a-Ga-Zn-O (cation ratio Ga:Zn = 2:1), Ga atom (bonded to 4 O; 3.17 Å from the defect) at an O vacancy (charge 0; the missing O was bonded to 2 Ga and 1 Zn; nearest metals Zn at 1.3 Å, Ga at 1.6 Å, Ga at 2.8 Å, Ga at 3.2 Å and Ga at 3.5 Å); r2SCAN meta-GGA (remark: not checked against measurements; a learned potential made the glass; includes a lasting rearrangement of the glass; with the core hole its sign may differ); initial-state ΔBE(Ga 1s) vs. the Ga mean in the defect-free film 0.36 eV; initial-state Ga 1s core-level binding energy shift relative to the same atom in the defect-free structure -0.18 eV
amorphous form of Ga2O3, Ga atom (bonded to 4 O; 3.21 Å from the defect) at an O vacancy with one H 2.6 Å away (charge -1; as H on metal; the missing O was bonded to 4 Ga; the metals nearest to the vacant site are Ga at 1.5 Å, Ga at 1.8 Å, Ga at 2.3 Å, Ga at 2.3 Å and Ga at 3.3 Å); r2SCAN meta-GGA (remark: not checked against measurements; a learned potential made the glass; metals trap two of the electrons; without the cell's charged background, about 0.2 eV higher per unit of positive charge; with the core hole its sign may differ); initial-state ΔBE(Ga 1s) vs. the Ga mean in the defect-free film 0.24 eV; initial-state Ga 1s core-level binding energy shift relative to the same atom in the defect-free structure 0.04 eV
a-In-Ga-O (cation ratio In:Ga = 1:5), Ga atom (bonded to 4 O and 1 H; to 4 O without the defect; 1.76 Å from the defect) at an O vacancy holding one H (charge +1; as H on metal; the missing O was bonded to 3 Ga; nearest metals Ga at 1.8 Å, Ga at 1.9 Å, Ga at 2.2 Å, Ga at 3.6 Å and Ga at 3.8 Å); r2SCAN meta-GGA (remark: not checked against measurements; a learned potential made the glass; without the cell's charged background, about 0.2 eV higher per unit of positive charge; with the core hole its sign may differ); initial-state ΔBE(Ga 1s) vs. the Ga mean in the defect-free film 0.33 eV; initial-state Ga 1s core-level binding energy shift relative to the same atom in the defect-free structure 0.31 eV
amorphous oxide with a metal composition of In:Ga:Zn = 1:2:1, Ga atom (bonded to 5 O; 3.70 Å from the defect) at an O vacancy holding one H (charge -1; as H on metal; the missing O was bonded to 1 In and 2 Zn; nearest metals Zn at 1.7 Å, Zn at 1.9 Å, In at 2.3 Å, Ga at 3.3 Å and Ga at 3.7 Å); r2SCAN meta-GGA (remark: not checked against measurements; a learned potential made the glass; metals trap two of the electrons, and in HSE06 such forms are almost never as stable as charge +1; without the cell's charged background, about 0.2 eV higher per unit of positive charge; with the core hole its sign may differ); initial-state ΔBE(Ga 1s) vs. the Ga mean in the defect-free film 0.41 eV; initial-state Ga 1s core-level binding energy shift relative to the same atom in the defect-free structure 0.06 eV
amorphous oxide with a metal composition of In:Ga:Zn = 1:4:1, Ga atom (bonded to 5 O; 3.91 Å from the defect) at an O vacancy (charge 0; the missing O was bonded to 1 In and 3 Ga; nearest metals Ga at 1.5 Å, Ga at 2.0 Å, Ga at 2.4 Å, In at 2.5 Å and Ga at 3.2 Å); r2SCAN meta-GGA (remark: not checked against measurements; a learned potential made the glass; with the core hole its sign may differ); initial-state ΔBE(Ga 1s) vs. the Ga mean in the defect-free film -0.13 eV; initial-state Ga 1s core-level binding energy shift relative to the same atom in the defect-free structure -0.02 eV
amorphous oxide with a metal composition of In:Ga:Zn = 3:2:1, Ga atom (bonded to 4 O; 3.46 Å from the defect) at an O vacancy holding two H (charge 0; as two H on metals; the missing O was bonded to 3 In and 1 Ga; nearest metals In at 2.1 Å, Ga at 2.2 Å, In at 2.4 Å, In at 2.4 Å and Ga at 3.7 Å); r2SCAN meta-GGA (remark: not checked against measurements; a learned potential made the glass; with the core hole its sign may differ); initial-state ΔBE(Ga 1s) vs. the Ga mean in the defect-free film -0.61 eV; initial-state Ga 1s core-level binding energy shift relative to the same atom in the defect-free structure -0.08 eV
amorphous Ga-Zn oxide (Ga:Zn = 5:1), Ga atom (bonded to 4 O; 2.99 Å from the defect) at interstitial H (charge +1; as a hydroxyl; nearest metals Ga at 2.3 Å, Ga at 2.4 Å, Ga at 2.7 Å, Ga at 2.9 Å and Ga at 3.0 Å); r2SCAN meta-GGA (remark: not checked against measurements; a learned potential made the glass; without the cell's charged background, about 0.2 eV higher per unit of positive charge; with the core hole its sign may differ); initial-state ΔBE(Ga 1s) vs. the Ga mean in the defect-free film 0.02 eV; initial-state Ga 1s core-level binding energy shift relative to the same atom in the defect-free structure 0.10 eV
amorphous oxide with a metal composition of In:Ga:Zn = 2:3:1, Ga atom (neighbours O at 1.83, 1.84 and 1.88 Å; H at 1.62 Å; nearest metal Ga at 3.02 Å; 1.62 Å from the defect) at an O vacancy holding one H (charge +1; as H on metal; the missing O was bonded to 1 In and 2 Ga; nearest metals Ga at 1.8 Å, In at 1.9 Å, Ga at 2.8 Å, Ga at 3.3 Å and Ga at 3.4 Å); r2SCAN meta-GGA (remark: not checked against measurements; a learned potential made the glass; without the cell's charged background, about 0.2 eV higher per unit of positive charge; with the core hole its sign may differ); initial-state ΔBE(Ga 1s) vs. the Ga mean in the defect-free film 0.57 eV; initial-state Ga 1s core-level binding energy shift relative to the same atom in the defect-free structure 0.48 eV
a-In-Ga-O (cation ratio In:Ga = 1:1), Ga atom (bonded to 4 O; 3.90 Å from the defect) at an O vacancy holding one H (charge +1; as H on metal; the missing O was bonded to 1 In and 2 Ga; nearest metals Ga at 1.6 Å, In at 2.1 Å, Ga at 2.1 Å, In at 3.5 Å and Ga at 3.7 Å); r2SCAN meta-GGA (remark: not checked against measurements; a learned potential made the glass; without the cell's charged background, about 0.2 eV higher per unit of positive charge; with the core hole its sign may differ); initial-state ΔBE(Ga 1s) vs. the Ga mean in the defect-free film 0.24 eV; initial-state Ga 1s core-level binding energy shift relative to the same atom in the defect-free structure 0.00 eV
a-Ga-Zn-O (cation ratio Ga:Zn = 1:1), Ga atom (bonded to 4 O; 3.40 Å from the defect) at an O vacancy with one H 2.2 Å away (charge -1; as H on metal; the missing O was bonded to 1 Ga and 3 Zn; the metals nearest to the vacant site are Ga at 1.5 Å, Zn at 1.7 Å, Zn at 1.8 Å, Zn at 2.0 Å and Ga at 3.3 Å); r2SCAN meta-GGA (remark: not checked against measurements; a learned potential made the glass; metals trap two of the electrons; without the cell's charged background, about 0.2 eV higher per unit of positive charge; with the core hole its sign may differ); initial-state ΔBE(Ga 1s) vs. the Ga mean in the defect-free film -0.23 eV; initial-state Ga 1s core-level binding energy shift relative to the same atom in the defect-free structure 0.02 eV